Within DFT-r2SCAN, orthorhombic InAl2N3 [Cmc2_1, orthorhombic] is found to have a r2SCAN-BTE phonon thermal conductivity at room temperature, maximised over all directions of 65.11 W/mK.

Within DFT-r2SCAN, trigonal GaAlN2 [P3m1, trigonal] is found to have a r2SCAN-BTE phonon thermal conductivity at room temperature, maximised over all directions of 213.34 W/mK.

triclinic SrPbGeO5 [P-1, triclinic] (temperature: 300) was studied in DFT-r2SCAN, where its r2SCAN-BTE phonon thermal conductivity at room temperature, maximised over all directions equals 1.93 W/mK, its lattice contribution to the thermal conductivity at room temperature (directional average, single isotope per element, r2SCAN + BTE) equals 1.67 W/mK, its four-phonon contribution to the total scattering rate of heat-carrying phonons at room temperature (BTE, r2SCAN) equals 18.0 %, its mean free path above which phonons carry half of the heat at room temperature (Boltzmann transport, r²SCAN) equals 6.5 nm, its r2SCAN-BTE κ_l ∥ a at room temperature equals 1.82 W/mK and its r2SCAN lattice thermal conductivity κ_L in the b direction at room temperature from the phonon Boltzmann equation equals 1.64 W/mK.

Within DFT-r2SCAN, orthorhombic Mg2TaN3 [Cmc2_1, orthorhombic] (temperature: 300, grain: 1) is found to have a r2SCAN-BTE phonon thermal conductivity at room temperature, maximised over all directions of 37.55 W/mK, a lattice contribution to the thermal conductivity at room temperature (directional average, single isotope per element, r2SCAN + BTE) of 34.45 W/mK, a four-phonon contribution to the total scattering rate of heat-carrying phonons at room temperature (BTE, r2SCAN) of 2.2 %, a mean free path above which phonons carry half of the heat at room temperature (Boltzmann transport, r²SCAN) of 184.7 nm, a r2SCAN-BTE κ_l ∥ a at room temperature of 31.39 W/mK and a r2SCAN lattice thermal conductivity κ_L in the b direction at room temperature from the phonon Boltzmann equation of 32.23 W/mK.